an unsupported 2-cation-layer (001) slab cleaved from ferroelectric o-HfO2 (Pca21) (polar axis c, with 1 × (OH⁻ added on the positive face and H⁺ added on the negative face) per 26 Å² cell) was studied in r²SCAN+rVV10 (remark: not checked against measurements), where its tensile surface stress along the 5.01 Å in-plane lattice vector (compression negative) equals 1.11 N/m, its transverse surface stress (90° to the 5.01 Å cell axis, tensile > 0) equals -0.65 N/m and its magnitude of the surface stress fxy (x along the 5.01 Å cell edge) equals 2.71 N/m.